Calculated properties

NaBiSn₂Br₈ (space group P2/m) was studied in r2SCAN+rVV10, where its electron effective mass equals 0.57 m0.
La₂Zn₄InGa₃ (space group P4̄m2) was studied in r2SCAN, where its reflectance at a wavelength of 450 nm equals 58 %, its reflectance at a wavelength of 550 nm equals 56 %, its reflectance at a wavelength of 633 nm equals 58 % and its reflectance at a wavelength of 650 nm equals 57 %.